{"formula": "reaction Me-amd* → CH3CNCH3* + CH3N* on Si-terminated IrSi(011) (axes b < a < c)", "case": "Me-amd: N,N'-dimethylacetamidinate", "xc": "rev-vdW-DF2", "remark": "this method missed its lab check", "barrier height from the adsorbed reactant to the transition state [eV]": 0.92}
{"formula": "Al(CH3)3Cl(a) → Al(CH3)3(a) + Cl(a) on CoAl(110)-Al/Co", "xc": "r2SCAN+rVV10//rev-vdW-DF2", "remark": "the same calculation in rev-vdW-DF2 missed its lab check; the barrier may be too low, as DFT didn't follow the whole path; the slab's lower magnetic state isn't used", "barrier height from the adsorbed reactant to the transition state [eV]": 0.12}
{"formula": "H-transfer step from adsorbed CCHCHCHCHC to the Rh(111) surface, CCHCHCHCHC* → CCHCHCCHC* + H*", "xc": "optB88-vdW//rev-vdW-DF2", "remark": "the same calculation in rev-vdW-DF2 missed its lab check", "barrier height from the adsorbed reactant to the transition state [eV]": 0.93}
{"formula": "C2H2(ads) → 2 CH(ads) on RhAl(110) with Al/Rh termination", "xc": "rev-vdW-DF2", "remark": "this method missed its lab check", "barrier height from the adsorbed reactant to the transition state [eV]": 2.02, "transition-state level on the energy profile, with the gas-phase reactant as zero [eV]": -0.36}
{"formula": "scission of surface-bound CC(C)O into surface-bound CCO and a carbon adatom on Ru(10-15)", "xc": "optB88-vdW//rev-vdW-DF2", "remark": "the same calculation in rev-vdW-DF2 missed its lab check", "barrier height from the adsorbed reactant to the transition state [eV]": 0.80}
{"formula": "CHCHO(ads) → HCO(ads) + CH(ads) on Mo(321)", "xc": "RPBE//rev-vdW-DF2", "barrier height from the adsorbed reactant to the transition state [eV]": 0.93}
{"formula": "reaction ScCp2* → Sc(Cp)* + (Cp)* on Al/Sc-terminated Al3Sc(111)", "xc": "RPBE//rev-vdW-DF2", "barrier height from the adsorbed reactant to the transition state [eV]": 0.45}
{"formula": "splitting of adsorbed O2 into 2 adsorbed oxygen atoms on the iridium (111) surface carrying 1.9 CH2CHCH2 species per square nanometer", "case": "lateral cell area: 1.03 nm²", "xc": "rev-vdW-DF2", "remark": "this method missed its lab check on clean surfaces' barriers", "barrier height from the adsorbed reactant to the transition state [eV]": 0.08, "reverse barrier height, Eb,rev, from products at infinite separation on the surface [eV]": 2.27, "ΔETS relative to the clean surface (gas-phase reference for both) [eV]": -0.20}
{"formula": "SiBr3I(a) → SiBr2I(a) + Br(a) step on the C49-TiSi2(021) slab terminated by Si (bulk cell with a < c < b)", "xc": "RPBE//rev-vdW-DF2", "remark": "the reactant is unbound in this method, so this means little", "barrier height from the adsorbed reactant to the transition state [eV]": 0.27}
{"formula": "the reaction cyclo[CH2CH2CH2CH2CH2CH2]* → cyclo[CH2CH2CH2CH2CH2CH]* + H* on Cu(111)", "xc": "rev-vdW-DF2", "remark": "this method missed its lab check", "barrier height from the adsorbed reactant to the transition state [eV]": 1.45, "transition-state level on the energy profile, with the gas-phase reactant as zero [eV]": 0.95}
{"formula": "elementary step SiBrCH3* + * → CH3* + SiBr* on Si-terminated TaSi2(10-12)", "xc": "r2SCAN+rVV10//rev-vdW-DF2", "remark": "the same calculation in rev-vdW-DF2 missed its lab check; a lower path, on which other bonds change too, may exist", "barrier height from the adsorbed reactant to the transition state [eV]": 1.37}
{"formula": "the reaction Mo((CH3)3CN)2(N(CH3)2)2* → Mo((CH3)3CN)2(N(CH3)2)* + N(CH3)2* on Si-terminated hexagonal MoSi2(10-11)", "xc": "r2SCAN+rVV10//rev-vdW-DF2", "remark": "the same calculation in rev-vdW-DF2 missed its lab check", "barrier height from the adsorbed reactant to the transition state [eV]": 0.10, "transition-state level on the energy profile, with the gas-phase reactant as zero [eV]": -2.71}
{"formula": "reaction CN* → C* + N* on Si-terminated MnP-type RhSi(011) (axes b < a < c)", "xc": "optB88-vdW//rev-vdW-DF2", "remark": "the same calculation in rev-vdW-DF2 missed its lab check; the barrier may be too low, as DFT didn't follow the whole path", "barrier height from the adsorbed reactant to the transition state [eV]": 3.24}
{"formula": "dissociation of adsorbed MoF6 into MoF5* and F* on Si-terminated Mo3Si(110)", "xc": "RPBE//rev-vdW-DF2", "remark": "the barrier may be too low, as DFT didn't follow the whole path", "barrier height from the adsorbed reactant to the transition state [eV]": 1.03, "transition-state level on the energy profile, with the gas-phase reactant as zero [eV]": -0.22}
{"formula": "CH2NH2* → CH2* + NH2* on the N-terminated ε-TaN(10-11) surface", "xc": "RPBE//rev-vdW-DF2", "barrier height from the adsorbed reactant to the transition state [eV]": 0.96}
{"formula": "cleavage of hydrogen from surface-bound CHC, with C2 and H both staying adsorbed, on tetragonal WSi2(112) terminated by silicon", "xc": "r2SCAN+rVV10//rev-vdW-DF2", "remark": "the same calculation in rev-vdW-DF2 missed its lab check; a much lower path may exist", "barrier height from the adsorbed reactant to the transition state [eV]": 1.91}
{"formula": "CH3N(CH3)CHC(CH2)O(ads) → CH3N(CH2)CHC(CH2)O(ads) + H(ads) on Ni-terminated δ-Ni2Si(100) (axes b < a < c)", "xc": "optB88-vdW//rev-vdW-DF2", "remark": "the same calculation in rev-vdW-DF2 missed its lab check", "barrier height from the adsorbed reactant to the transition state [eV]": 1.08}
{"formula": "SiF3(a) → SiF2(a) + F(a) on CoSi(100)-Co/Si", "xc": "optB88-vdW//rev-vdW-DF2", "remark": "the same calculation in rev-vdW-DF2 missed its lab check", "barrier height from the adsorbed reactant to the transition state [eV]": 0.70}
{"formula": "reaction Ni(iPr-dad)2* → Ni(CH3CH(CH3)NCHCHNC(CH3)CH3)(iPr-dad)* + H* on Ni/Si-terminated NiSi(111)", "case": "iPr-dad: 1,4-diisopropyl-1,4-diazabutadiene", "xc": "optB88-vdW//rev-vdW-DF2", "remark": "the same calculation in rev-vdW-DF2 missed its lab check", "barrier height from the adsorbed reactant to the transition state [eV]": 0.53, "transition-state level on the energy profile, with the gas-phase reactant as zero [eV]": -1.52}
{"formula": "CH3CH2CH2CH(a) → CH3CH2CH2C(a) + H(a) on IrAl(110)-Al/Ir", "xc": "r2SCAN+rVV10//rev-vdW-DF2", "remark": "the same calculation in rev-vdW-DF2 missed its lab check", "barrier height from the adsorbed reactant to the transition state [eV]": 0.62}
{"formula": "CHCCHO(ads) → HCO(ads) + CHC(ads) on Co(0001)", "xc": "optB88-vdW//rev-vdW-DF2", "remark": "the same calculation in rev-vdW-DF2 missed its lab check", "barrier height from the adsorbed reactant to the transition state [eV]": 0.79, "transition-state level on the energy profile, with the gas-phase reactant as zero [eV]": -2.42}
{"formula": "the reaction SiHCl3* → SiHCl2* + Cl* on Si-terminated CoSi2(111)", "xc": "optB88-vdW//rev-vdW-DF2", "remark": "the same calculation in rev-vdW-DF2 missed its lab check", "barrier height from the adsorbed reactant to the transition state [eV]": 1.11, "transition-state level on the energy profile, with the gas-phase reactant as zero [eV]": 0.61}
{"formula": "the reaction CHOH* → HCO* + H* on Ni(111)", "xc": "RPBE//rev-vdW-DF2", "barrier height from the adsorbed reactant to the transition state [eV]": 0.79}
{"formula": "surface reaction SiBrN(CH3)2* → N(CH3)2* + SiBr* on the Si termination of TiSi(210) indexed with b < c < a", "xc": "r2SCAN+rVV10//rev-vdW-DF2", "remark": "the same calculation in rev-vdW-DF2 missed its lab check", "barrier height from the adsorbed reactant to the transition state [eV]": 1.09}